Calculated properties

With PBEsol, we obtain for Yb2Co3NiSi4 (C222) (remark: doubtful) a D(E) averaged from about 0.4 eV below to about 0.4 eV above E_F of 2.295 states/eV per atom. Calculations on a Br(O) center in NiAs-type barium oxide (P63/mmc) (6.25% Br doping) with DD-r2SCANH yield a calculated electronic gap between occupied and empty levels of 0.000 eV. With PBEsol, we obtain for a (110) slab of Cd2OS (I-42d) (film thickness 5.8 Å) an ionization energy of 5.73 eV. With r2SCAN, we obtain for RuNiSi (Pnma) a volume per atom of 11.8 Å³/atom. With r2SCAN, we obtain for a neutral Va(Ag) center (site 2 of 3) in Sc6IrAg5 (Immm) (simulation box of 24 atoms) a D(E) averaged from about 0.4 eV below to about 0.4 eV above E_F of 0.770 states/eV per atom. Calculations on NbVAu10 (C2/m) with optPBE-vdW (remark: not the ground state) yield a magnetization M of 0.14 μB per atom. Calculations on a (100) slab of BaCdBiF (P4/nmm) (film thickness 6.9 Å) with rev-vdW-DF2 yield an E_vac − E_CBM of 2.91 eV. With r2SCAN, we obtain for Cu3V2O8 (P21/c) (remark: not the ground state) a ΔE_f of -1.71 eV/atom.